When Al2PAs in P-4m2 (at the lattice parameters of Ga2PAs) is calculated with DFT-PBEsol, the polycrystalline shear modulus in the Voigt-Reuss-Hill approximation is 42.56 GPa, the VRH Young's modulus is 109.3 GPa, the stiffness matrix element C11 is 150.4 GPa, the stiffness matrix element C12 is 37.93 GPa and the stiffness matrix element C13 is 65.45 GPa.